Calculated properties

## wurtzite AlSb, (101̄0) slab, 15.2 Å thick
HSE06@PBE results
calculated bandgap: 1.5 eV
experimental value: bulk AlSb (F-43m): band gap = 1.58 eV (indirect)

## zuktamrurite (FeP₂), (0 1 0) slab, 11.2 Å thick
LAK results
remark: doubtful
calculated minimum direct energy gap: 0.804 eV

## cubic SnRb₂I₆
revPBE results
formation enthalpy: -0.9 eV/atom

## Al₅GaAs₆ (Cm), Ga_Al[0] (site 2 of 5), 36-atom host supercell
DFT (r2SCAN) results
calculated largest E_g near the Fermi energy: 1.735 eV
calculated energy of the lowest unoccupied state relative to the highest occupied state: 1.735 eV

## MgNiF4 (Cmmm), (100) surface, 6.6 Å film
DFT (PBEsol) results
largest local spin magnetic moment μ_spin: 1.720 Bohr magnetons

## Pb5SeTe4 (R-3m)
DFT (PBEsol) results
C33: 66.27 GPa
C44: 45.84 GPa
polycrystalline Poisson's ratio ν (Hill average): 0.252
isotropic aggregate V_P: 3.161 km/s
polycrystalline transverse sound velocity: 1.820 km/s
Debye characteristic temperature from elastic data: 188.8 K

## Hf2GeSiO8 (I-4), V substituting for Hf (site 2 of 2), 1 in 4
DFT (r2SCAN) results
total spin moment per cell: 1 Bohr magnetons
largest local spin magnetic moment μ_spin: 1.059 Bohr magnetons

## VF2 (P42/mnm), (001) surface, 6.5 Å film
DFT (PBEsol) results
magnetic moment per atom: 1.0 μB/atom

## In₂ScN₃ (Cc)
vdW-DF-cx results
remark: doubtful
hole effective mass m_h* harmonically averaged over directions: 1.154 m₀

## CdO, (001)-oriented film, ~12 Å thick, outermost Cd replaced by Mg
revPBE+D3(BJ) results
calculated minimum direct energy gap: 1.386 eV

## CoCu (P-3m1)
DFT (PBE) results
B_0: 177 GPa

## Ge₃Si (P6₃mc), (101̄0) slab, H-passivated thin film, t = 13.9 Å
HSE06@PBE results
calculated bandgap: 1.2 eV